First-principles data

When Pb2ZrTiO6 (P4/mmm) is calculated with WC (remark: doubtful), the mean electron mass is 0.75 electron masses.
We ran LAK on chromium aluminum niobium sulfide (Cr2AlNbS6) (R3) (remark: doubtful: it includes the strain energy of another functional's geometry) and found that its energy of formation is -1.03 eV per atom.
When spinel MnTi2O4 (+0.5% uniaxial strain along [110]) is calculated with TPSS, the net moment is 0.47 μB per atom.
When SrSnSe2Te (R3m) is calculated with LDA (remark: doubtful: it includes the strain energy of another functional's geometry), the energy of formation is -0.80 eV per atom.